Calculated properties

* HfTi5Co4Li6 (Amm2): OFR2 (remark: doubtful: it includes the strain energy of another functional's geometry) E_f 0.0 eV per atom
* Ti3VRu8Ni4 (I4/mmm): PET-OMat-S (machine-learned potential) E_f -0.3 eV per atom
* CaMgS2O8 (P-3m1): MACE-MPA-0+D3(BJ) (machine-learned potential) E_f -2.3 eV per atom
* Cs2Tl3I2Br3 (C2/m): PET-MAD-S 1.6+D3(BJ) (machine-learned potential) E_f -1.4 eV per atom
* Cd2MgO3 (Cmc21): r2SCAN E_f -1.8 eV per atom
* CdZn3Se3Te (R3m): PET-OMAD-S (machine-learned potential) E_f -0.6 eV per atom
* VTaCSe2 (P3m1): LDA (remark: doubtful: it includes the strain energy of another functional's geometry) E_f -0.8 eV per atom
* KAg3ZrSeS3 (R3m): LAK E_f -1.0 eV per atom
* MnAg8Cu2 (C2/m): vdW-DF2 (remark: doubtful: it includes the strain energy of another functional's geometry) E_f 0.3 eV per atom
* FeBi2F8 (C2/m): PBEsol E_f -2.2 eV per atom
* Mg4Rh8AlSi3 (Pm-3m): MACE-MPA-0 (machine-learned potential) E_f -0.8 eV per atom
* HfTiNbPd (P4mm): PET-MAD-S 1.6 (machine-learned potential) E_f -0.3 eV per atom
* CaGe2O5 (Pbam): optB86b-vdW (remark: doubtful: it includes the strain energy of another functional's geometry) E_f -2.3 eV per atom
* Zn2ZrTi3O10 (Cm): PBEsol E_f -2.7 eV per atom
* Pt2CoPdNi4Si4 (I4mm): r2SCAN E_f -0.6 eV per atom
* Ti3Zn2Ga (P4/mmm): LDA (remark: doubtful: it includes the strain energy of another functional's geometry) E_f -0.3 eV per atom
* HfSTe (P3m1): MACE-MPA-0 (machine-learned potential) (remark: doubtful: it includes the strain energy of another functional's geometry) E_f -1.2 eV per atom
* PtAsN (P213): LDA (remark: doubtful: it includes the strain energy of another functional's geometry) E_f -0.1 eV per atom
* Au2Zn2Al (Cmc21): r2SCAN E_f -0.3 eV per atom
* K2CdSiTe4 (I-42m): r2SCAN E_f -0.8 eV per atom
* CaCuIn2 (Cmcm): HSE06 (remark: doubtful: it includes the strain energy of another functional's geometry) E_f -0.4 eV per atom
* Cs4Mg2Cd2SbAs3 (Fmm2): LDA E_f -0.7 eV per atom
* ordered InP0.25Sb0.75 (R3m): r2SCAN+D3(BJ) (remark: doubtful: it includes the strain energy of another functional's geometry) E_f -0.2 eV per atom
* BaPbHfZrO6 (Cm): HSE06 E_f -3.1 eV per atom
* AgCuIn2Te2S2 (Fmm2): PBEsol E_f -0.3 eV per atom
* hexagonal perovskite Ba5Nb4O15: r2SCAN E_f -3.3 eV per atom
* HfAuIn (Cmcm): rev-vdW-DF2 (remark: doubtful: it includes the strain energy of another functional's geometry) E_f -0.4 eV per atom
* AuSnBi (P3m1): OFR2 (remark: doubtful: it includes the strain energy of another functional's geometry) E_f 0.0 eV per atom
* Ba2CN2Br2 (C2/m): PBEsol E_f -1.5 eV per atom
* TaMoW2B2 (Cmmm): BEEF-vdW (remark: doubtful: it includes the strain energy of another functional's geometry) E_f -0.4 eV per atom
* PtAu (P63/mmc): HSE06 (remark: doubtful: it includes the strain energy of another functional's geometry) E_f 0.0 eV per atom
* Mg12Ag2AlGa (Cmmm): HSE06 (remark: doubtful: it includes the strain energy of another functional's geometry) E_f -0.1 eV per atom